We ran DFT (r2SCAN) on vanadium nitride (Fm-3m, cubic) (in tension along [100], other stresses relaxed) (remark: in r2SCAN the structure is unstable, or nearly so, even before it's strained; run without spin, though a magnetic state lies lower at the highest stress) and found that its shortest V-N distance (among the unstrained crystal's neighbours, at the highest stress) is 2 Å and its longest V-N distance (among the unstrained crystal's neighbours, at the highest stress) is 2.36 Å.